First-principles data

Q: What does DFT-PBEsol give for Ba3InO in Pm-3m?
A: The electronic density of states near the Fermi level (within about 0.2 eV) is 0.925 states/eV per atom, the Hill-averaged shear modulus GH is 17.52 GPa, the VRH Young's modulus is 45.30 GPa, the C11 is 57.12 GPa, the C12 is 26.00 GPa and the C44 is 18.97 GPa.